InNi₃Sn₂ in #191 | r2SCAN-L | mean atomic volume 17 Å³ per atom
MgNb₂Pt₄Zn in #166 | DFT-r2SCAN | ρ 13.62 g/cm³ | average nearest-neighbour interatomic distance 2.651 Å | lattice parameter along the a axis 4.518 Å | unit cell dimension c 21.85 Å | average nearest-neighbor distance at the 8-coordinate Nb site 2.759 Å
BeMnSe₂ in #122 | SevenNet-0 (machine-learned potential) | lowest optical phonon frequency at Γ (imaginary shown as negative) 68.16 cm^-1
Al₅CoIr₄ in #123, +2.4% (001) biaxial strain | SevenNet-0 (machine-learned potential) | E(ε) − E(0) 3.149 meV atom⁻¹ | mean biaxial stress (tension positive) 1.949 GPa
Ag₂Bi₂O₄Se₂Zr in #139, -1.5% (001) biaxial strain | DFT-r2SCAN | mean atomic volume 16 Å³ per atom
NiRu₇ in #225 | revTPSS | density of states within about 0.2 eV of the Fermi energy 0.901 states/eV per atom
Ga in #166 | WC | density of states within about 0.2 eV of the Fermi energy 0.426 states/eV per atom
SnSiO4 in R3m | PBEsol+D3(BJ) | average electron effective mass 0.65 m_0
AgAu₂Cu₂Ga₂ in #12 | PET-OMAD-S (machine-learned potential) | formation energy from the elements -0.1 eV/atom
Au₃Co₃Sn₂ in #6, -2% strain applied along the [010] axis | DFT-PBEsol | mean atomic volume 16 Å³ per atom
ordered Ba₀.₅Sr₀.₅O in #123 | DFT-r2SCAN | ρ 5.505 g/cm³ | average nearest-neighbour interatomic distance 2.684 Å | lattice parameter along the a axis 3.800 Å | unit cell dimension c 5.368 Å | average nearest-neighbor distance at the 6-coordinate Sr site 2.686 Å
Cs₂HI in #127, +1% (001) biaxial strain | MS2 | hole conductivity effective mass (directional harmonic mean) 3.777 m_0 | E(ε) − E(0) 0.527 meV atom⁻¹ | mean biaxial stress (tension positive) 0.210 GPa